Simulation summary

DD-PBE0 on HSE06 geometries run on wurtzite GaN (P63mc), Ca on Ga's site next to interstitial F, charge -1, spin 1/2, about C1 symmetry, nucleus: Ga with 4 N at 1.93 to 1.97 Å, 1.97 Å from the atom with the most spin finished: ⁶⁹Ga quadrupole coupling constant = 19.7 MHz, Voronoi spin population of the atom = -0.006 electrons